Calculated properties

| compound | case | theory | remark | result |
|---|---|---|---|---|
| clean Mo(110) | reaction C11H19O2* + H2 → Hthd + H* at a full inhibitor layer of 2,2,6,6-tetramethyl-3,5-heptanedione (enol) (bound by Hthd → C11H19O2* + ½ H2; 1.3 per nm²), in-plane cell area 1.54 nm² | r2SCAN+rVV10 | this method missed its lab check on layers' densities and losses; a higher saddle may lie on the way | transition-state level, with the zero of energy at the separated reactants 0.63 eV; highest energy barrier from a minimum lying on the path itself 1.49 eV |
| amorphous Si3N4 surface with 4.3 F atoms and 4.3 NH groups per nm² | reaction Ru(PhEt)(Et-chd) → Ru(PhEt)* + Et-chd (Ru(PhEt)(Et-chd) = (1-ethyl-1,4-cyclohexadiene)(ethylbenzene)ruthenium), in-plane cell area 1.16 nm² | r2SCAN+rVV10 | this method missed its lab check on barriers; a higher saddle may lie on the way; a lower path may exist; an approximate top, which may be no true saddle; its edge-sharing tetrahedra may be unusually reactive; one patch of a glass that a learned potential made; the slab has a lower form | transition-state level, with the zero of energy at the separated reactants 1.09 eV |
| methylated amorphous SiO2 as a model for SiOCH, with 2.8 Si–CH3 nm⁻² and 1.4 OH nm⁻² | reaction CCTBA → Co2(CO)5(C6H10)* + CO (CCTBA = dicobalt hexacarbonyl tert-butylacetylene) at a full inhibitor layer of (dimethylamino)trimethylsilane (bound by SiMe3(NMe2) + H* → SiC3H9* + C2H7N; 0.7 per nm²), in-plane cell area 1.45 nm² | rev-vdW-DF2//r2SCAN+rVV10 | not checked against measurements; one patch of a glass that a learned potential made; the slab may have a lower form | transition-state level, with the zero of energy at the separated reactants 1.64 eV; ΔE‡ (from the adsorbed state) 2.28 eV; ΔETS = ETS(with inhibitor) − ETS(without inhibitor), best site on each surface 0.82 eV |
| clean Cu(111) | reaction [C6H6N]* + Si2Cl6 → Cl* + [C6H6N]Si(SiCl3)Cl2 at a full inhibitor layer of aniline (bound by aniline → C6H6N* + ½ H2; 5.4 per nm²), in-plane cell area 1.48 nm² | rev-vdW-DF2//r2SCAN+rVV10 | not checked against measurements; a higher saddle may lie on the way; a surface atom is drawn up, over an unknown barrier; an inhibitor lifts off the surface, over an unknown barrier; an unconfirmed saddle | transition-state level, with the zero of energy at the separated reactants 1.22 eV; ΔE‡ (from the adsorbed state) 1.56 eV |
| clean Ru(0001) | reaction Hf(NMe2)4 → Hf(NMe2)3* + NMe2* (Hf(NMe2)4 = tetrakis(dimethylamido)hafnium) at a full inhibitor layer of octylphosphonic acid (bound by OctPO3H2 → PC8H18O3* + ½ H2; 5.7 per nm²), less one molecule per cell,, in-plane cell area 1.57 nm² | optB88-vdW//r2SCAN+rVV10 | not checked against measurements; a surface atom is drawn up, over an unknown barrier; from a constrained structure, not a true saddle; the reference layer relaxed to a lower form | transition-state level, with the zero of energy at the separated reactants 7.60 eV; ΔE‡ (from the adsorbed state) 8.61 eV; ΔETS = ETS(with inhibitor) − ETS(without inhibitor), best site on each surface 10.16 eV |
| non-crystalline HfO2 with 6.7 surface OH groups per square nanometer | reaction [C6H6N]* + HfCp(OMe)3 → OMe* + [C6H6N]Hf(C5H5)(OMe)2 (HfCp(OMe)3 = (cyclopentadienyl)trimethoxohafnium) at a full inhibitor layer of aniline (bound by aniline + OH* → C6H6N* + H2O; 4.2 per nm²), in-plane cell area 1.19 nm² | optB88-vdW//r2SCAN+rVV10 | not checked against measurements; one patch of a glass that a learned potential made | transition-state level, with the zero of energy at the separated reactants 0.73 eV; ΔE‡ (from the adsorbed state) 1.57 eV; ΔE_rxn (separated reactants → adsorbed products) -0.95 eV; energy of the separated products relative to the separated reactants 0.01 eV |
| OH-terminated a-MoO3 (4.1 OH/nm²) as a model for molybdenum native oxide | reaction [C2H3O2]* + MoO2Cl2 → Cl* + [C2H3O2]MoO2Cl* at a full inhibitor layer of acetic acid (bound by AcOH + OH* → C2H3O2* + H2O; 4.1 per nm²), in-plane cell area 1.46 nm² | r2SCAN+rVV10 | not checked against measurements; a structure isn't fully relaxed; from a constrained structure, not a true saddle; one patch of a glass that a learned potential made; the reference layer relaxed to a lower form | transition-state level, with the zero of energy at the separated reactants -0.10 eV; ΔE‡ (from the adsorbed state) 0.68 eV |
| Cu2O(100) with 5.6 bridging OH per nm² (a model of copper's native oxide), carrying the product of O-H* + Ru(dmpd)2 → O-Ru(dmpd)* + Hdmpd | reaction Ru(dmpd)* + H2 → RuH(dmpd)* + H* (with that H on an atom that held the fragment), in-plane cell area 1.43 nm² | HSE06-D3(BJ)//r2SCAN+rVV10 | not checked against measurements; a higher saddle may lie on the way; an unconfirmed saddle; the precursor's own reaction is doubtful; the reference surface relaxed to a lower form | transition-state level, with the zero of energy at the separated reactants 0.70 eV |
| bare TiN(100) | reaction [C6H4N3]* + Mo(CO)6 → [C6H4N3]Mo(CO)5* + CO at a full inhibitor layer of benzotriazole (bound by benzotriazole → C6H4N3* + ½ H2; 5.0 per nm²), less one molecule per cell,, 1.78 nm² cell | rev-vdW-DF2//r2SCAN+rVV10 | not checked against measurements; from a constrained structure, not a true saddle | transition-state level, with the zero of energy at the separated reactants 4.29 eV; ΔE‡ (from the adsorbed state) 4.61 eV |
| clean Co(0001) | reaction Ru(EtCp)2 → Ru(EtCp)* + EtCp* (Ru(EtCp)2 = bis(ethylcyclopentadienyl)ruthenium) at a full inhibitor layer of trimethoxy(propyl)silane (bound by Si(nPr)(OMe)3 → SiC6H15O3* + ½ H2; 1.4 per nm²), in-plane cell area 1.47 nm² | optB88-vdW//r2SCAN+rVV10 | not checked against measurements; from a constrained structure, not a true saddle | transition-state level, with the zero of energy at the separated reactants 0.10 eV; ΔE‡ (from the adsorbed state) 1.26 eV; ΔETS = ETS(with inhibitor) − ETS(without inhibitor), best site on each surface 0.55 eV |
| monoclinic ZrO2(-111), hydroxylated (4.5 bridging OH per nm²) | reaction O-H* + Zr(NMe2)4 → O-Zr(NMe2)3* + HNMe2 (Zr(NMe2)4 = tetrakis(dimethylamido)zirconium) at a full inhibitor layer of acetylacetone (enol) (bound by Hacac + OH* → C5H7O2* + H2O; 3.0 per nm²), in-plane cell area 1.33 nm² | rev-vdW-DF2//r2SCAN+rVV10 | not checked against measurements; the inhibitors move aside, over an unknown barrier | transition-state level, with the zero of energy at the separated reactants 2.25 eV; ΔE‡ (from the adsorbed state) 2.80 eV; ΔETS = ETS(with inhibitor) − ETS(without inhibitor), best site on each surface 4.25 eV; ΔE_rxn (separated reactants → adsorbed products) 2.24 eV; energy of the separated products relative to the separated reactants 1.18 eV |
| non-crystalline Al2O3 with 7.2 surface OH groups per square nanometer | reaction [C6H5FN]* + MoCl5 → Cl* + [C6H5FN]MoCl4 at a full inhibitor layer of FC6H4NH2 (bound by FC6H4NH2 + OH* → C6H5NF* + H2O; 3.6 per nm²), less one molecule per cell,, in-plane cell area 1.11 nm² | optB88-vdW//r2SCAN+rVV10 | not checked against measurements; from a constrained structure, not a true saddle; one patch of a glass that a learned potential made; the products lie above the transition state; the slab has a lower form | transition-state level, with the zero of energy at the separated reactants -0.20 eV |
| bare W(110) | reaction Mo(NtBu)2(NMe2)2 → Mo(NtBu)(NMe2)2* + NtBu* (Mo(NtBu)2(NMe2)2 = bis(tert-butylimido)bis(dimethylamido)molybdenum) at a full inhibitor layer of butanethiol (bound by BuSH → C4H9S* + ½ H2; 6.1 per nm²), less one molecule per cell,, 1.48 nm² cell | optB88-vdW//r2SCAN+rVV10 | not checked against measurements; a surface atom is drawn up, over an unknown barrier; from a constrained structure, not a true saddle; its electronic state is in doubt; the reference layer relaxed to a lower form | transition-state level, with the zero of energy at the separated reactants 6.59 eV; ΔE‡ (from the adsorbed state) 7.64 eV; ΔETS = ETS(with inhibitor) − ETS(without inhibitor), best site on each surface 11.09 eV |
| dimerized Si(100)-(2×1) surface saturated with one Cl atom per dimer atom | reaction RuO4 → RuO3* + O* (opening one of the surface's Si-Si bonds, with one of its O inserted into a bond of the surface), in-plane cell area 1.18 nm² | HSE06-D3(BJ)//r2SCAN+rVV10 | r2SCAN+rVV10 missed its lab check on barriers; a higher saddle may lie on the way; a structure isn't fully relaxed | transition-state level, with the zero of energy at the separated reactants -4.78 eV |
| clean Pt(111) | reaction MoCl5 → MoCl4* + Cl* at a full inhibitor layer of pyridine (bound by pyridine → C5H4N* + ½ H2; 4.2 per nm²), less one molecule per cell,, in-plane cell area 1.67 nm² | rev-vdW-DF2//r2SCAN+rVV10 | not checked against measurements; an unconfirmed saddle; its electronic state is in doubt; the inhibitors move aside, over an unknown barrier | transition-state level, with the zero of energy at the separated reactants -1.56 eV; ΔE‡ (from the adsorbed state) 0.05 eV; ΔETS = ETS(with inhibitor) − ETS(without inhibitor), best site on each surface 0.80 eV |
| Si0.5Ge0.5(100) whose mixed Si-Ge dimers bear OH on Si and H on Ge, on alternating sides of the row | reaction Ge-H* + Ru(tmm)(CO)3 → Ge-Ru(CO)3(tmm·H)* (Ru(tmm)(CO)3 = tricarbonyl(trimethylenemethane)ruthenium) at a full inhibitor layer of (dimethylamino)trimethylsilane (bound by SiMe3(NMe2) + H* → SiC3H9* + C2H7N; 3.3 per nm²), less one molecule per cell,, in-plane cell area 1.22 nm² | r2SCAN+rVV10 | not checked against measurements; from a constrained structure, not a true saddle; one random arrangement of the alloy | transition-state level, with the zero of energy at the separated reactants 0.73 eV; ΔE‡ (from the adsorbed state) 1.30 eV; ΔETS = ETS(with inhibitor) − ETS(without inhibitor), best site on each surface -0.31 eV |
| bare NiSi(010), in the setting Pnma, whose b is the shortest axis | reaction MoCl5 → MoCl4* + Cl* at a full inhibitor layer of butanethiol (bound by BuSH → C4H9S* + H*; 4.4 per nm²), less one molecule per cell,, 1.13 nm² cell | optB88-vdW//r2SCAN+rVV10 | not checked against measurements; an unconfirmed saddle; the reference layer relaxed to a lower form; the slab has a lower form | transition-state level, with the zero of energy at the separated reactants -1.57 eV; ΔE‡ (from the adsorbed state) 0.16 eV |
| OH-terminated a-WO3 (4.1 OH/nm²) as a model for tungsten native oxide | reaction O-H* + MoO2Cl2 → O-MoO2Cl* + HCl at a full inhibitor layer of 3-hexyne (bound by hexyne + H* → C6H11*; 2.7 per nm²), in-plane cell area 1.46 nm² | HSE06-D3(BJ)//r2SCAN+rVV10 | not checked against measurements; from a constrained structure, not a true saddle; one patch of a glass that a learned potential made | transition-state level, with the zero of energy at the separated reactants 1.24 eV; ΔE‡ (from the adsorbed state) 1.89 eV; ΔETS = ETS(with inhibitor) − ETS(without inhibitor), best site on each surface 1.56 eV |
| model Ru native oxide: disordered RuO2 overlayer on Ru(0001), 3.8 OH per nm² | reaction O-H* + Hf(NMe2)4 → O-Hf(NMe2)3* + HNMe2 (Hf(NMe2)4 = tetrakis(dimethylamido)hafnium) at a full inhibitor layer of acetylacetone (enol) (bound by Hacac + OH* → C5H7O2* + H2O; 2.5 per nm²), in-plane cell area 1.57 nm² | rev-vdW-DF2//r2SCAN+rVV10 | not checked against measurements; its electronic state is in doubt; one patch of a glass that a learned potential made | transition-state level, with the zero of energy at the separated reactants -0.80 eV; ΔE‡ (from the adsorbed state) 0.35 eV; ΔETS = ETS(with inhibitor) − ETS(without inhibitor), best site on each surface 1.99 eV; ΔE_rxn (separated reactants → adsorbed products) -0.68 eV |
| hydroxylated wurtzite ZnO(0001), with 5.6 bridging OH per nm² | reaction Ru(EtCp)2 → Ru(EtCp)* + EtCp* (Ru(EtCp)2 = bis(ethylcyclopentadienyl)ruthenium) at a full inhibitor layer of (dimethylamino)trimethylsilane (bound by SiMe3(NMe2) + H* → SiC3H9* + C2H7N; 2.8 per nm²), 1.44 nm² cell | HSE06-D3(BJ)//r2SCAN+rVV10 | not checked against measurements; from a constrained structure, not a true saddle; other bonds change too; the polar slab has an unscreened field | transition-state level, with the zero of energy at the separated reactants 5.35 eV; ΔE‡ (from the adsorbed state) 5.90 eV; ΔETS = ETS(with inhibitor) − ETS(without inhibitor), best site on each surface 4.82 eV |
| bare c-TaN(100) (distorted) | reaction Ru(dmbd)(CO)3 → Ru(dmbd)(CO)2* + CO* (Ru(dmbd)(CO)3 = tricarbonyl(2,3-dimethylbutadiene)ruthenium), in-plane cell area 1.54 nm² | RPBE//r2SCAN+rVV10 | r2SCAN+rVV10 missed its lab check on barriers; a lower path may exist; a structure isn't fully relaxed; an unconfirmed saddle; its electronic state is in doubt; the ideal slab's distortion is peculiar to this cell | transition-state level, with the zero of energy at the separated reactants 0.07 eV |